| compound | symmetry | functional | remark | result |
|---|---|---|---|---|
| InCr2BS6 | P21/m | r2SCAN+rVV10 | - | maximum local magnetic moment 2.77 μB; magnetic polarization J 0.37 T; energy advantage of parallel spin alignment over the best alternative arrangement 2 meV per magnetic atom |
| CuHfVO5 | P-1 | r2SCAN | - | maximum local magnetic moment 0.58 μB; magnetic polarization J 0.00 T |
| Mn5PtAs2 | P4mm | r2SCAN+rVV10 | - | maximum local magnetic moment 3.81 μB; magnetic polarization J 0.33 T; magnitude of the spin polarisation of the Fermi-level density of states 19 %; energy advantage of parallel spin alignment over the best alternative arrangement -74 meV per magnetic atom |
| 3R-NbSe2 | - | r2SCAN+rVV10 | the magnetic order is undecided | maximum local magnetic moment 0.54 μB; magnetic polarization J 0.15 T; magnitude of the spin polarisation of the Fermi-level density of states 70 %; energy advantage of parallel spin alignment over the best alternative arrangement 1 meV per magnetic atom |
| CrGa4Ge | C2/m | r2SCAN | - | maximum local magnetic moment 1.50 μB; energy advantage of parallel spin alignment over the best alternative arrangement -14 meV per magnetic atom |
| Cr2SnSe5 | Cmc21 | r2SCAN+U+rVV10 | - | maximum local magnetic moment 3.09 μB; magnetic polarization J 0.00 T; energy advantage of parallel spin alignment over the best alternative arrangement -6 meV per magnetic atom |
| Mn2NbSn | Fm-3m | r2SCAN+rVV10 | - | maximum local magnetic moment 3.47 μB; magnetic polarization J 0.97 T; magnitude of the spin polarisation of the Fermi-level density of states 32 %; energy advantage of parallel spin alignment over the best alternative arrangement 166 meV per magnetic atom |
| Co2Al3 | I4/mmm | r2SCAN | the magnetic order is undecided | maximum local magnetic moment 0.85 μB; magnetic polarization J 0.00 T; magnitude of the spin polarisation of the Fermi-level density of states 0.00 %; energy advantage of parallel spin alignment over the best alternative arrangement 0.0 meV per magnetic atom |
| BaYNiO4 | P212121 | r2SCAN+U | - | maximum local magnetic moment 1.81 μB; magnetic polarization J 0.00 T; energy advantage of parallel spin alignment over the best alternative arrangement -99 meV per magnetic atom |
| Li3FeN2 | I-42d | HSE06 | - | maximum local magnetic moment 3.54 μB; magnetic polarization J 0.00 T; energy advantage of parallel spin alignment over the best alternative arrangement -461 meV per magnetic atom |
| Dy3Mn2Si3 | Cmcm | r2SCAN | 4f moments left out | maximum local magnetic moment 3.48 μB; magnetic polarization J 0.00 T; magnitude of the spin polarisation of the Fermi-level density of states 0.00 %; energy advantage of parallel spin alignment over the best alternative arrangement -57 meV per magnetic atom |
| La2FeS4 | I-42d | r2SCAN+rVV10 | - | maximum local magnetic moment 3.43 μB; magnetic polarization J 0.00 T; energy advantage of parallel spin alignment over the best alternative arrangement -8 meV per magnetic atom |